Calculated properties

1. cubic ZnSe, interstitial Cl atom (Cl_{i}), growth conditions chosen to minimise the dopant's formation energy, Cl chemical potential -1.22 eV referenced to the element: r2SCAN with HSE06 band edges (remark: a lower state may be missing; not checked against measurements) charge-state +1 formation energy (EF at the VB maximum) 1.77 eV, charge-state -1 formation energy (EF at the VB maximum) 4.39 eV, energy of defect formation with the Fermi level at the gap centre 2.98 eV
2. non-crystalline HfO2 carrying 6.7 OH per nm² of surface, N atom (in C8H25HfN4; bonded to 2 C and Hf; one of 2 alike) of reacted Hf(NMe2)4 (turned into C8H25HfN4 (with H from the slab, on Hf and O)), adsorbed at an areal density of 0.84/nm²: r2SCAN ΔSCF on r2SCAN+rVV10 geometries (remark: not checked against measurements; one small patch, and a learned potential made the glass; other products may be lower) N 1s ΔBE (ref.: N bound to 2 C and 1 Hf in gaseous Hf[N(CH3)2]4) -0.61 eV, initial-state component of the N 1s XPS chemical shift with respect to N bonded to 2 C and Hf in gaseous tetrakis(dimethylamido)hafnium 0.25 eV, final-state contribution to the N 1s binding energy shift relative to N bonded to 2 C and Hf in gas-phase Hf(NMe2)4 -0.86 eV
3. the gas-phase reaction WOCl2 → WCl2 + O: r2SCAN-D4//PBE0-D3(BJ) (remark: not checked against measurements; a ground state's spin is unsure) enthalpy change for the reaction at 298 K 748.9 kJ mol⁻¹
4. gas-phase reaction NbF5(PH3)⁻ → NbF4(PH3) + F⁻: ωB97M-V//ωB97X-D3(BJ) (remark: not checked against measurements) ΔE_diss(0 K) 3.63 eV
5. thermal ALD of MoSi2 on Si-terminated tetragonal MoSi2(112) from Mo(CO)6, then SiH3CH3, doses: 10 Pa for 2 s then 100 Pa for 10 s, with 5 s purges: a mean-field microkinetic model on rev-vdW-DF2 (worse than guessing on published processes) (remark: this model missed its lab check; the model has no sink for the precursor's carbon, so any that stays limits growth; saturation is unsure, as dense layers rebuild the surface; no growth of MoSi2, with solid C favoured; that may be false, as this functional puts deposition too far uphill) net areal density of Mo atoms added per cycle at 300 °C 0.00 atoms/nm², net areal density of Si atoms added per cycle at 300 °C 0.00 atoms/nm², net areal density of Mo atoms added per cycle at 400 °C 0.00 atoms/nm², net areal density of Si atoms added per cycle at 400 °C 0.00 atoms/nm²
6. amorphous Ga2O3, O atom (bonded to 2 Ga at 1.79 Å), non-defective cell, melt-quench realization 2: LAK on r2SCAN geometries (remark: such values missed their lab check; a learned potential made the glass; the sign means little, as η is near 1) ¹⁷O quadrupolar coupling constant C_Q 4.39 MHz
7. BCl3 on an initially clean (10-10) surface of AlN, coverage 1.08 per nm², reacted: split into BCl2 (on Al and N) and Cl (on Al), 1 B-Cl bond opened: HSE06-D3//r2SCAN+rVV10 (remark: not checked against measurements; other products may be lower) reactive adsorption energy relative to the gas-phase molecule (negative = exothermic) -4.14 eV
8. gaseous Rh(hfac), name: (hexafluoroacetylacetonato)rhodium: ωB97X-D3(BJ) (remark: a ground state's spin is unsure) central atom–ligand distance d(Rh–O) 2.112 Å, O–Rh–O angle 94 °
9. breakdown of SiCl2(CH3)2 already adsorbed on tungsten (110) into SiCl2CH3* and CH3*: harmonic transition-state theory on r2SCAN+rVV10//rev-vdW-DF2 (remark: the same calculation in rev-vdW-DF2 missed its lab check on barriers; a lower path, on which other bonds change too, may exist) lg(k_fwd/s⁻¹) at 200 °C 5.5, lg(k_fwd/s⁻¹) at 300 °C 6.6, lg(k_fwd/s⁻¹) at 400 °C 7.3, base-10 logarithm of the per-site reverse rate constant in s⁻¹ at 300 °C and unit coverages -8.8, log10 of the reactive sticking coefficient at 300 °C -2.8
10. non-crystalline SiO2 with 4.1 surface OH groups per square nanometer, reaction O-H* + WF6 → O-WF5* + HF, at a gas pressure of 10 Pa, in a 1.45 nm² simulation cell: transition-state theory on optB88-vdW//r2SCAN+rVV10 (remark: r2SCAN+rVV10 missed its lab check on sticking probabilities; one patch of a glass that a learned potential made; the slab has a lower form) Arrhenius activation energy at 250 °C, relative to the adsorbed state 0.67 eV, log10(k/s⁻¹) from the adsorbed state at 250 °C 4.1, base-10 logarithm of the reverse rate coefficient in s⁻¹ at 250 °C 12.1, log10 of the fraction of impinging molecules that react at 250 °C -6.3
11. reaction Ru(EtCp)(dmpd)* → Ru(EtCp)* + dmpd* on Ru(0001) precovered with 1.3 dmpd per nm², 1.59 nm² cell, dmpd: 2,4-dimethylpentadienyl: harmonic transition-state theory on optB88-vdW//rev-vdW-DF2 (remark: the same calculation in rev-vdW-DF2 missed its lab check on clean surfaces' barriers; any barrier to entering the layer is left out; only an estimate, as no saddle converged; may be too fast, as any rise to the separated fragments isn't counted) base-10 logarithm of the reaction probability per incident gas molecule at 300 °C, if not blocked by the layer -3.1
12. CaTiO3-based perovskite alloy with 3 Y on the Ca sublattice and 3 Al on the Ti sublattice per 8 formula units, SQS, no configurational averaging, zero stress, space group: P1, pseudocubic axes: a ≤ b ≤ c: LDA (remark: not checked against measurements; the perovskite cell's tilts and polarity may come from its cation order) average bond angle at the anions bridging octahedra 152.4 °, max. cell-angle deviation from 90° 1.5 °
13. amorphous indium gallium zinc oxide with an atomic ratio of In:Ga:Zn = 1:1:2, In atom (neighbours O at 2.13, 2.13, 2.16, 2.17 and 2.21 Å; nearest metal Zn at 2.95 Å; 6.56 Å from the defect) at an O vacancy holding one H (charge 0; as H on metal; the missing O was bonded to 1 In and 2 Zn; nearest metals Zn at 1.8 Å, Zn at 2.2 Å, Zn at 2.8 Å, In at 3.0 Å and Zn at 3.3 Å): r²SCAN (remark: a learned potential made the glass; it may ionize in a larger cell; this form is never the stable one in HSE06) site-projected s spin magnetisation (PAW sphere) 0.005 electrons, np↑ − np↓ within the atomic PAW sphere 0.000 electrons, d-projected spin population within the atomic PAW sphere 0.001 electrons
14. Si-I, interstitial Mo atom (Mo_{i}), μi = μi(pure element) for every species: HSE06 (remark: a lower state may be missing; a hybrid suits this metal reservoir poorly; not checked against measurements) energy of defect formation with the Fermi level at the gap centre 2.33 eV, most stable charge state with the Fermi level at midgap 0.00 e, charge-state +1 formation energy (EF at the VB maximum) 2.01 eV, charge-state 0 formation energy (EF at the VB maximum) 2.33 eV
15. an isolated pair of neutral H and Sc atoms, lowest electronic state found, spin-unrestricted: scalar-relativistic ωB97M-V (remark: unlike r2SCAN's) number of spin-up minus spin-down electrons with the atoms 0.05 Å apart 2, number of spin-up minus spin-down electrons with the atoms 0.07 Å apart 2, number of spin-up minus spin-down electrons with the atoms 0.1 Å apart 2, number of spin-up minus spin-down electrons with the atoms 0.125 Å apart 2, number of spin-up minus spin-down electrons with the atoms 0.2 Å apart 0.00, number of spin-up minus spin-down electrons with the atoms 0.25 Å apart 0.00
16. interstitial Pb in amorphous SiO2, q = +1 e, averaged over the simulation cells: DD-PBE0 on r2SCAN geometries (remark: the same calculation in r2SCAN missed its lab check; a learned potential made the glass) migration barrier over 10 Å from the lowest-energy site 0.93 eV